According to DD-RSH-CAM, a Pd_i center in fluorite CaF2 has a distance from the Pd atom to its nearest neighbour, F (charge +4) of 1.86 Å, a distance from the Pd atom to its nearest neighbour, F (charge +3) of 2.12 Å, a distance from the Pd atom to its nearest neighbour, F (charge +2) of 2.15 Å, a distance from the Pd atom to its nearest neighbour, F (charge +1) of 2.19 Å, a distance from the Pd atom to its nearest neighbour, F (charge 0) of 2.47 Å and a distance from the Pd atom to its nearest neighbour, Ca (charge -2) of 2.52 Å.